Simulation summary

1. Zr16N17(104) (space group P-1, triclinic): r²SCAN adsorption energy of whole H2O in r2SCAN -0.95 eV